We ran HSE06 hybrid DFT on Mn₂Zn₅Ga intermetallic (Pbam, no. 55) and found that its electronic density of states near the Fermi level (within about 0.4 eV) is 0.320 states/eV per atom, its spin polarization P close to the Fermi level is -32.35 % and its largest local spin magnetic moment μ_spin is 3.925 Bohr magnetons. When the point defect N_S (4-fold site) in SnS (stannous sulfide) (Amm2, no. 38) (1 in 12) is calculated with DFT-LDA, the electronic density of states near the Fermi level (within about 0.4 eV) is 0.210 states/eV per atom. When the point defect N_C in Ge₂C (I4̄m2, no. 119) (10% N) is calculated with HSE06 hybrid DFT (remark: doubtful: the average over energy may be far from the value at the Fermi level itself, and can even change the other way), the electronic density of states near the Fermi level (within about 0.4 eV) is 0.092 states/eV per atom. When the point defect Li_Nb in NbAu₂ intermetallic (P6/mmm, no. 191) (1 in 9) is calculated with r2SCAN meta-GGA, the electronic density of states near the Fermi level (within about 0.4 eV) is 0.373 states/eV per atom.